Crystal  Case  Functional  Remark  Segregation energy from a substitutional site in bulk NiSi2 (negative if bound) (most stable site) [eV]
Cu substituting for Si at the Σ5 (310)[001] symmetric tilt grain boundary in fluorite NiSi2  one solute atom per 0.92 nm²  r2SCAN  not checked against measurements  0.40